DFT results

Formula & Symmetry & System & Theory & Remark & Result \\
\hline
4H-SiC & - & B interstitial (B_{i}), net spin 1 μB at charge +2 and 0 μB at charge +1 & HSE06 + one-dimensional multiphonon theory & other routes probably dominate; such values missed their lab check badly, and real capture can be far faster & direct multiphonon capture cross-section at 300 K (hole capture at charge +1) 1.5e-22 cm²; direct multiphonon capture cross-section at 150 K (hole capture at charge +1) 1.8e-23 cm²; direct multiphonon capture cross-section at 450 K (hole capture at charge +1) 5.7e-22 cm²; direct multiphonon capture coefficient at 300 K (hole capture at charge +1) 1.4e-15 cm³/s; activation energy of the capture cross-section near 300 K (hole capture at charge +1) 0.08 eV \\
α-GaN & - & H–vacancy complex (H_{i}–V_{Ga}), net spin 1 μB at charge -1 and 0 μB at charge -2 & HISS + one-dimensional multiphonon theory with HSE06 coupling & other routes probably dominate; depends on where the coupling is taken; such values missed their lab check badly, and real capture can be far faster & direct multiphonon capture cross-section at 300 K (electron capture at charge -1) 8.5e-23 cm² \\
beta-Ga2O3 & - & Cr dopant on a Ga site (CrGa), on the Ga site with 6 O neighbours at a mean 2.00 Å, net spin 2 μB at charge +1 and 3 μB at charge 0 & DD-r2SCAN + one-dimensional multiphonon theory with HSE06 coupling & the host also self-traps holes; such values missed their lab check badly, and real capture can be far faster & direct multiphonon capture cross-section at 300 K (hole capture at charge 0) 2.4e-16 cm² \\
alpha-quartz SiO2 & P3221 & interstitial Cu, net spin 1 μB at charge 0 and 0 μB at charge -1, in a metastable form at charge -1 & HISS + one-dimensional multiphonon theory with HSE06 coupling & one charge is never the lowest (negative U); such values missed their lab check badly, and real capture can be far faster & direct multiphonon capture cross-section at 300 K (electron capture at charge 0) 2.4e-14 cm² \\
beta-Si3N4 & - & P dopant on a N site (PN), on the N site with 3 Si neighbours at a mean 1.73 Å, net spin 0 μB at charge +2 and 1 μB at charge +1 & HISS + one-dimensional multiphonon theory with HSE06 coupling & one charge is never the lowest (negative U); other routes probably dominate; depends on where the coupling is taken; such values missed their lab check badly, and real capture can be far faster & direct multiphonon capture cross-section at 300 K (electron capture at charge +2) 1.2e-21 cm² \\
monoclinic HfO2 & - & C dopant on an O site (CO), on the O site with 4 Hf neighbours at a mean 2.20 Å, net spin 1 μB at charge +1 and 0 μB at charge 0, in a metastable form at charge +1 & r2SCAN + one-dimensional multiphonon theory with HSE06 coupling & one charge is never the lowest (negative U); the spin is unsure; other routes probably dominate; depends on where the coupling is taken; such values missed their lab check badly, and real capture can be far faster & direct multiphonon capture cross-section at 300 K (electron capture at charge +1) 4.9e-18 cm² \\
diamond cubic Si & - & C–As complex (CSi–AsSi), net spin 0 μB at charge +1 and 1 μB at charge 0 & r2SCAN + one-dimensional multiphonon theory with HSE06 coupling & the pair isn't bound at some charges; from an extrapolated curve; near or past the s-wave limit, so it only shows fast capture; such values missed their lab check badly, and real capture can be far faster & direct multiphonon capture cross-section at 300 K (electron capture at charge +1) 2.9e-13 cm² \\
InGaZnO4 & P2/m & vacancy of In next to a vacancy of O, with its cations ordered, on the In site with 6 O neighbours at a mean 2.19 Å and the O site with 3 In + 1 Zn neighbours at a mean 2.12 Å, net spin 1 μB at charge +2 and 2 μB at charge +1, in a metastable form at charge +2 & HSE06 + one-dimensional multiphonon theory & may be a broken-symmetry spin state; one charge is never the lowest (negative U); one charge would lose its carrier to a band; from an extrapolated curve; such values missed their lab check badly, and real capture can be far faster & direct multiphonon capture cross-section at 300 K (hole capture at charge +1) 4.7e-22 cm²; direct multiphonon capture cross-section at 450 K (hole capture at charge +1) 2e-20 cm²; direct multiphonon capture coefficient at 300 K (hole capture at charge +1) 3.8e-15 cm³/s; activation energy of the capture cross-section near 300 K (hole capture at charge +1) 0.28 eV \\
HfSiO4 & I41/amd & vacancy of Hf, net spin 1 μB at charge -3 and 0 μB at charge -4 & HISS + one-dimensional multiphonon theory with HSE06 coupling & one charge is never the lowest (negative U); the carrier changes its orbital on the way; from an extrapolated curve; other routes probably dominate; near or past the s-wave limit, so it only shows fast capture; such values missed their lab check badly, and real capture can be far faster & direct multiphonon capture cross-section at 300 K (hole capture at charge -4) 2.2e-14 cm² \\
monoclinic ZrO2 & P21/c & Mo on Zr's site, net spin 0 μB at charge +2 and 1 μB at charge +1 & r2SCAN + one-dimensional multiphonon theory with HSE06 coupling & other routes probably dominate; such values missed their lab check badly, and real capture can be far faster & direct multiphonon capture cross-section at 300 K (electron capture at charge +2) 6.3e-21 cm² \\
corundum (Al2O3) & - & interstitial O (O_{i}), net spin 2 μB at charge +2 and 1 μB at charge +1 & HISS + one-dimensional multiphonon theory with HSE06 coupling & the same atoms are lower as another defect; the spin is unsure; such values missed their lab check badly, and real capture can be far faster & direct multiphonon capture cross-section at 300 K (hole capture at charge +1) 2.2e-21 cm² \\